Computed values

Q: What does PBEsol give for Y$_2$Zn$_2$Pb intermetallic [P4/mbm, #127]?
A: The isotropic shear modulus μ (Hill approximation) is 40.77 GPa, the isotropic Young's modulus in the Voigt–Reuss–Hill (VRH) scheme is 102.2 GPa, the elastic stiffness coefficient c$_{11}$ is 120.7 GPa, the elastic stiffness coefficient c$_{12}$ is 39.65 GPa, the elastic stiffness coefficient c$_{13}$ is 49.28 GPa and the elastic stiffness coefficient c$_{33}$ is 105.7 GPa.

Task: estimate the HSE06 result for NbMnPtAl intermetallic [F$\bar{4}$3m, #216] (remark: doubtful: the cell is unstable against strain in DFT).
Answer: isotropic shear modulus μ (Hill approximation) 31.61 GPa, isotropic Young's modulus in the Voigt–Reuss–Hill (VRH) scheme 88.81 GPa, elastic stiffness coefficient c$_{11}$ 159.6 GPa, elastic stiffness coefficient c$_{12}$ 153.0 GPa, elastic stiffness coefficient c$_{44}$ 90.20 GPa and ν$_{VRH}$ 0.405

Q: What does MACE-MPA-0 (machine-learned potential) give for Cu2CoCl4 [I-42m]?
A: The isotropic shear modulus μ (Hill approximation) is 7.63 GPa, the isotropic Young's modulus in the Voigt–Reuss–Hill (VRH) scheme is 20.00 GPa, the elastic stiffness coefficient c$_{11}$ is 22.45 GPa, the elastic stiffness coefficient c$_{12}$ is 11.97 GPa, the elastic stiffness coefficient c$_{13}$ is 16.53 GPa and the elastic stiffness coefficient c$_{33}$ is 26.26 GPa.

Task: estimate the LDA result for KHF$_2$ [C2/m, #12] (on the lattice of TlHF2).
Answer: isotropic shear modulus μ (Hill approximation) 9.03 GPa, isotropic Young's modulus in the Voigt–Reuss–Hill (VRH) scheme 22.75 GPa, ν$_{VRH}$ 0.260, polycrystalline P-wave velocity 3.906 km/s and isotropic aggregate V$_S$ 2.225 km/s

Task: estimate the r2SCAN+D3(BJ) result for Hf$_2$N$_2$BrI [Pmm2, #25].
Answer: isotropic shear modulus μ (Hill approximation) 31.77 GPa, isotropic Young's modulus in the Voigt–Reuss–Hill (VRH) scheme 77.04 GPa and ν$_{VRH}$ 0.212

Q: What does LDA give for thallium sulfide (Tl$_2$S) [P$\bar{3}$m1, #164] (remark: doubtful: it relaxed to a cell whose proportions differ from the given one's by over 8%)?
A: The isotropic shear modulus μ (Hill approximation) is 12.99 GPa, the isotropic Young's modulus in the Voigt–Reuss–Hill (VRH) scheme is 33.71 GPa, the elastic stiffness coefficient c$_{11}$ is 50.87 GPa, the elastic stiffness coefficient c$_{12}$ is 11.87 GPa, the elastic stiffness coefficient c$_{13}$ is 23.91 GPa and the elastic stiffness coefficient c$_{33}$ is 31.03 GPa.

Q: What does PET-OMat-S (machine-learned potential) give for lanthanum tungsten carbide (La$_2$W$_2$C$_3$) [C2/m, #12]?
A: The isotropic shear modulus μ (Hill approximation) is 77.92 GPa, the isotropic Young's modulus in the Voigt–Reuss–Hill (VRH) scheme is 196.6 GPa, the ν$_{VRH}$ is 0.262, the polycrystalline P-wave velocity is 4.972 km/s, the isotropic aggregate V$_S$ is 2.825 km/s and the Debye characteristic temperature from elastic data is 366.8 K.

In experiments on CO (P213), the C11 is 2.41 GPa (α, 61 K, ultrasonic) and the C12 is 1.44 GPa (α, 61 K, ultrasonic).
Q: What does PET-MAD-S 1.6+D3(BJ) (machine-learned potential) give for alpha-CO [P213]?
A: The isotropic shear modulus μ (Hill approximation) is 1.84 GPa, the isotropic Young's modulus in the Voigt–Reuss–Hill (VRH) scheme is 4.66 GPa, the elastic stiffness coefficient c$_{11}$ is 4.71 GPa, the elastic stiffness coefficient c$_{12}$ is 2.58 GPa, the elastic stiffness coefficient c$_{44}$ is 2.66 GPa and the ν$_{VRH}$ is 0.264.

Task: estimate the r2SCAN+rVV10 result for cobalt bromide (CoBr$_3$) [C2/m, #12].
Answer: isotropic shear modulus μ (Hill approximation) 15.38 GPa, isotropic Young's modulus in the Voigt–Reuss–Hill (VRH) scheme 38.62 GPa and ν$_{VRH}$ 0.255

Task: estimate the PET-OMat-S (machine-learned potential) result for Tb3ZrP4 [Cmmm].
Answer: isotropic shear modulus μ (Hill approximation) 63.70 GPa, isotropic Young's modulus in the Voigt–Reuss–Hill (VRH) scheme 156.9 GPa, ν$_{VRH}$ 0.232, polycrystalline P-wave velocity 5.250 km/s, isotropic aggregate V$_S$ 3.101 km/s and Debye characteristic temperature from elastic data 366.8 K

Task: estimate the MACE-MPA-0 (machine-learned potential) result for AgRb$_5$O$_2$S [P4/mmm, #123].
Answer: isotropic shear modulus μ (Hill approximation) 10.37 GPa, isotropic Young's modulus in the Voigt–Reuss–Hill (VRH) scheme 27.20 GPa, elastic stiffness coefficient c$_{11}$ 43.59 GPa, elastic stiffness coefficient c$_{12}$ 7.42 GPa, elastic stiffness coefficient c$_{13}$ 14.51 GPa and elastic stiffness coefficient c$_{33}$ 61.94 GPa

Q: What does PET-OMAD-S (machine-learned potential) give for YPdAl$_5$ intermetallic [P4/mmm, #123]?
A: The isotropic shear modulus μ (Hill approximation) is 53.35 GPa, the isotropic Young's modulus in the Voigt–Reuss–Hill (VRH) scheme is 133.4 GPa, the elastic stiffness coefficient c$_{11}$ is 165.8 GPa, the elastic stiffness coefficient c$_{12}$ is 39.00 GPa, the elastic stiffness coefficient c$_{13}$ is 58.29 GPa and the elastic stiffness coefficient c$_{33}$ is 160.3 GPa.

Q: What does MACE-MPA-0 (machine-learned potential) give for barium hafnium oxide (Ba$_5$Hf$_4$O$_{13}$) [I4/mmm, #139]?
A: The isotropic shear modulus μ (Hill approximation) is 78.92 GPa, the isotropic Young's modulus in the Voigt–Reuss–Hill (VRH) scheme is 199.2 GPa, the elastic stiffness coefficient c$_{11}$ is 266.7 GPa, the elastic stiffness coefficient c$_{12}$ is 76.31 GPa, the elastic stiffness coefficient c$_{13}$ is 80.31 GPa and the elastic stiffness coefficient c$_{33}$ is 250.2 GPa.

Task: estimate the MACE-MPA-0+D3(BJ) (machine-learned potential) result for potassium oxide (K$_2$O) [R$\bar{3}$m, #166].
Answer: isotropic shear modulus μ (Hill approximation) 6.06 GPa, isotropic Young's modulus in the Voigt–Reuss–Hill (VRH) scheme 16.74 GPa, elastic stiffness coefficient c$_{11}$ 45.22 GPa, elastic stiffness coefficient c$_{12}$ 25.25 GPa, elastic stiffness coefficient c$_{13}$ 14.77 GPa and elastic stiffness coefficient c$_{33}$ 25.34 GPa

Q: What does PET-MAD-S 1.6 (machine-learned potential) give for Cu$_4$Zn$_5$ intermetallic [I4/mmm, #139] (remark: doubtful: it relaxed to a cell whose proportions differ from the given one's by over 8%)?
A: The isotropic shear modulus μ (Hill approximation) is 40.01 GPa, the isotropic Young's modulus in the Voigt–Reuss–Hill (VRH) scheme is 107.1 GPa, the elastic stiffness coefficient c$_{11}$ is 174.6 GPa, the elastic stiffness coefficient c$_{12}$ is 52.37 GPa, the elastic stiffness coefficient c$_{13}$ is 101.0 GPa and the elastic stiffness coefficient c$_{33}$ is 135.9 GPa.

Task: estimate the SevenNet-0 (machine-learned potential) result for Hf2GeSiO8 [I-4].
Answer: isotropic shear modulus μ (Hill approximation) 91.12 GPa, isotropic Young's modulus in the Voigt–Reuss–Hill (VRH) scheme 241.0 GPa, elastic stiffness coefficient c$_{11}$ 398.5 GPa, elastic stiffness coefficient c$_{12}$ 182.1 GPa, elastic stiffness coefficient c$_{13}$ 142.4 GPa and elastic stiffness coefficient c$_{33}$ 324.9 GPa

Task: estimate the PET-OMat-S (machine-learned potential) result for HfTiRu3 [P4mm].
Answer: isotropic shear modulus μ (Hill approximation) 64.31 GPa, isotropic Young's modulus in the Voigt–Reuss–Hill (VRH) scheme 172.3 GPa, elastic stiffness coefficient c$_{11}$ 252.9 GPa, elastic stiffness coefficient c$_{12}$ 136.8 GPa, elastic stiffness coefficient c$_{13}$ 141.7 GPa and elastic stiffness coefficient c$_{33}$ 264.2 GPa

Task: estimate the PET-MAD-S 1.6 (machine-learned potential) result for YPd$_2$Al intermetallic [P6$_3$/mmc, #194].
Answer: isotropic shear modulus μ (Hill approximation) 39.93 GPa, isotropic Young's modulus in the Voigt–Reuss–Hill (VRH) scheme 106.2 GPa, elastic stiffness coefficient c$_{11}$ 165.7 GPa, elastic stiffness coefficient c$_{12}$ 89.89 GPa, elastic stiffness coefficient c$_{13}$ 70.82 GPa and elastic stiffness coefficient c$_{33}$ 145.2 GPa

Task: estimate the r²SCAN result for mercury sulfide (HgS) [I$\bar{4}$m2, #119].
Answer: isotropic shear modulus μ (Hill approximation) 14.59 GPa, isotropic Young's modulus in the Voigt–Reuss–Hill (VRH) scheme 40.42 GPa, elastic stiffness coefficient c$_{11}$ 83.72 GPa, elastic stiffness coefficient c$_{12}$ 38.40 GPa, elastic stiffness coefficient c$_{13}$ 53.49 GPa and elastic stiffness coefficient c$_{33}$ 68.43 GPa

Task: estimate the r²SCAN result for TlCaO$_6$I [P312, #149].
Answer: isotropic shear modulus μ (Hill approximation) 40.57 GPa, isotropic Young's modulus in the Voigt–Reuss–Hill (VRH) scheme 106.3 GPa, elastic stiffness coefficient c$_{11}$ 198.8 GPa, elastic stiffness coefficient c$_{12}$ 114.9 GPa and elastic stiffness coefficient c$_{13}$ 50.13 GPa

Task: estimate the PET-OMat-S (machine-learned potential) result for Nb$_2$Os$_3$Sn$_2$ intermetallic [R3m, #160].
Answer: isotropic shear modulus μ (Hill approximation) 82.80 GPa, isotropic Young's modulus in the Voigt–Reuss–Hill (VRH) scheme 219.1 GPa, elastic stiffness coefficient c$_{11}$ 324.1 GPa, elastic stiffness coefficient c$_{12}$ 157.1 GPa, elastic stiffness coefficient c$_{13}$ 144.5 GPa and elastic stiffness coefficient c$_{33}$ 318.1 GPa

Q: What does PET-OMat-S (machine-learned potential) give for copper scandium selenide (CuScSe$_2$) [P3m1, #156]?
A: The isotropic shear modulus μ (Hill approximation) is 29.32 GPa, the isotropic Young's modulus in the Voigt–Reuss–Hill (VRH) scheme is 77.23 GPa, the elastic stiffness coefficient c$_{11}$ is 116.3 GPa, the elastic stiffness coefficient c$_{12}$ is 48.72 GPa, the elastic stiffness coefficient c$_{13}$ is 47.98 GPa and the elastic stiffness coefficient c$_{33}$ is 111.9 GPa.

Q: What does MACE-MPA-0+D3(BJ) (machine-learned potential) give for sodium lithium rhodium telluride (NaLi$_2$Rh$_3$Te$_6$) [R$\bar{3}$, #148]?
A: The isotropic shear modulus μ (Hill approximation) is 26.06 GPa, the isotropic Young's modulus in the Voigt–Reuss–Hill (VRH) scheme is 68.84 GPa, the elastic stiffness coefficient c$_{11}$ is 110.4 GPa, the elastic stiffness coefficient c$_{12}$ is 58.69 GPa, the elastic stiffness coefficient c$_{13}$ is 49.29 GPa and the elastic stiffness coefficient c$_{33}$ is 67.09 GPa.

Q: What does PET-OMat-S (machine-learned potential) give for Sc4PtAg2Ga [R-3m]?
A: The isotropic shear modulus μ (Hill approximation) is 35.00 GPa, the isotropic Young's modulus in the Voigt–Reuss–Hill (VRH) scheme is 93.11 GPa, the elastic stiffness coefficient c$_{11}$ is 145.3 GPa, the elastic stiffness coefficient c$_{12}$ is 71.21 GPa, the elastic stiffness coefficient c$_{13}$ is 57.04 GPa and the elastic stiffness coefficient c$_{33}$ is 160.2 GPa.

Q: What does r²SCAN give for Na2UO3 [C2/m] (remark: doubtful)?
A: The isotropic shear modulus μ (Hill approximation) is 39.96 GPa, the isotropic Young's modulus in the Voigt–Reuss–Hill (VRH) scheme is 100.9 GPa, the ν$_{VRH}$ is 0.262, the polycrystalline P-wave velocity is 4.385 km/s, the isotropic aggregate V$_S$ is 2.488 km/s and the Debye characteristic temperature from elastic data is 339.9 K.

Q: What does MACE-MPA-0 (machine-learned potential) give for Zr$_6$GeBi$_2$ [P$\bar{6}$2c, #190]?
A: The isotropic shear modulus μ (Hill approximation) is 51.32 GPa, the isotropic Young's modulus in the Voigt–Reuss–Hill (VRH) scheme is 132.4 GPa, the maximum phonon frequency at Γ (simulation cell) is 222.2 cm⁻¹, the total energy with respect to the P$\bar{6}$2m configuration with 50% unlike-atom pairs is 135.2 meV/atom, the ν$_{VRH}$ is 0.290 and the polycrystalline P-wave velocity is 4.525 km/s.

Q: What does PET-OMat-S (machine-learned potential) give for V$_8$Zn intermetallic [I4/mmm, #139]?
A: The isotropic shear modulus μ (Hill approximation) is 33.81 GPa, the isotropic Young's modulus in the Voigt–Reuss–Hill (VRH) scheme is 94.79 GPa, the elastic stiffness coefficient c$_{11}$ is 207.5 GPa, the elastic stiffness coefficient c$_{12}$ is 139.6 GPa, the elastic stiffness coefficient c$_{13}$ is 133.2 GPa and the elastic stiffness coefficient c$_{33}$ is 224.1 GPa.

Q: What does PET-MAD-S 1.6 (machine-learned potential) give for SnZrS$_2$Se$_2$ [Cm, #8]?
A: The isotropic shear modulus μ (Hill approximation) is 23.16 GPa, the isotropic Young's modulus in the Voigt–Reuss–Hill (VRH) scheme is 58.14 GPa, the ν$_{VRH}$ is 0.255, the polycrystalline P-wave velocity is 3.877 km/s, the isotropic aggregate V$_S$ is 2.222 km/s and the Debye characteristic temperature from elastic data is 249.7 K.

Q: What does PET-OMAD-S (machine-learned potential) give for calcium lithium arsenide (CaLiAs) [P$\bar{6}$m2, #187]?
A: The isotropic shear modulus μ (Hill approximation) is 30.62 GPa, the isotropic Young's modulus in the Voigt–Reuss–Hill (VRH) scheme is 74.70 GPa, the elastic stiffness coefficient c$_{11}$ is 108.1 GPa, the elastic stiffness coefficient c$_{12}$ is 29.64 GPa, the elastic stiffness coefficient c$_{13}$ is 9.19 GPa and the elastic stiffness coefficient c$_{33}$ is 92.08 GPa.

Task: estimate the PET-OMat-S (machine-learned potential) result for hafnium aluminum germanide (HfAlGe) [Cmcm, #63].
Answer: isotropic shear modulus μ (Hill approximation) 60.01 GPa, isotropic Young's modulus in the Voigt–Reuss–Hill (VRH) scheme 151.9 GPa, ν$_{VRH}$ 0.266, polycrystalline P-wave velocity 4.695 km/s, isotropic aggregate V$_S$ 2.653 km/s and Debye characteristic temperature from elastic data 334.9 K

Task: estimate the PBEsol result for Ca6SiGeO2 [P4/mmm].
Answer: isotropic shear modulus μ (Hill approximation) 53.79 GPa, isotropic Young's modulus in the Voigt–Reuss–Hill (VRH) scheme 126.2 GPa, elastic stiffness coefficient c$_{11}$ 137.0 GPa, elastic stiffness coefficient c$_{12}$ 28.12 GPa, elastic stiffness coefficient c$_{13}$ 27.97 GPa and elastic stiffness coefficient c$_{33}$ 137.1 GPa

Task: estimate the LDA+U result for thallium uranium fluoride (TlUF$_6$) [R$\bar{3}$, #148] (remark: doubtful).
Answer: isotropic shear modulus μ (Hill approximation) 10.89 GPa, isotropic Young's modulus in the Voigt–Reuss–Hill (VRH) scheme 28.89 GPa, elastic stiffness coefficient c$_{11}$ 60.03 GPa, elastic stiffness coefficient c$_{12}$ 23.16 GPa, elastic stiffness coefficient c$_{13}$ 9.45 GPa and elastic stiffness coefficient c$_{33}$ 49.52 GPa